crystal; space group; method; result
Fe3Pd12Ag; P4/mmm; r²SCAN; "average atomic basin volume of iron from Bader analysis 10.7 Å3; average atomic basin volume of palladium from Bader analysis 15.6 Å3; average atomic basin volume of silver from Bader analysis 15.1 Å3"
triclinic C₈H₃ClO₃; P1̄, no. 2; r2SCAN+rVV10; "average atomic basin volume of carbon from Bader analysis 9.0 Å3; average atomic basin volume of hydrogen from Bader analysis 6.1 Å3; average atomic basin volume of oxygen from Bader analysis 17.5 Å3; average atomic basin volume of chlorine from Bader analysis 29.9 Å3"
monoclinic CuNiSe₄; P2₁/c, no. 14; r²SCAN; "average atomic basin volume of copper from Bader analysis 12.1 Å3; average atomic basin volume of nickel from Bader analysis 11.6 Å3; average atomic basin volume of selenium from Bader analysis 22.0 Å3"
tetragonal La₂Ag₃ZnAl₄; P4̄m2, no. 115; r²SCAN; "average atomic basin volume of lanthanum from Bader analysis 23.4 Å3; average atomic basin volume of silver from Bader analysis 28.8 Å3; average atomic basin volume of zinc from Bader analysis 21.4 Å3; average atomic basin volume of aluminum from Bader analysis 14.0 Å3"
rhombohedral Y₆TeO₁₂; R3̄, no. 148; r²SCAN; "average atomic basin volume of yttrium from Bader analysis 12.5 Å3; average atomic basin volume of tellurium from Bader analysis 8.8 Å3; average atomic basin volume of oxygen from Bader analysis 14.5 Å3"
tetragonal Pd₃Pt₄In; I4/mmm, no. 139; r²SCAN; "average atomic basin volume of palladium from Bader analysis 14.4 Å3; average atomic basin volume of platinum from Bader analysis 17.1 Å3; average atomic basin volume of indium from Bader analysis 13.0 Å3"
orthorhombic Ba₂Ru₄Ge₃As; Amm2, no. 38; r²SCAN; "average atomic basin volume of barium from Bader analysis 25.7 Å3; average atomic basin volume of ruthenium from Bader analysis 19.7 Å3; average atomic basin volume of germanium from Bader analysis 20.1 Å3; average atomic basin volume of arsenic from Bader analysis 21.5 Å3"
LiLa3B2O8; P-3m1; r²SCAN; "average atomic basin volume of lithium from Bader analysis 2.8 Å3; average atomic basin volume of lanthanum from Bader analysis 17.2 Å3; average atomic basin volume of boron from Bader analysis 1.2 Å3; average atomic basin volume of oxygen from Bader analysis 12.2 Å3"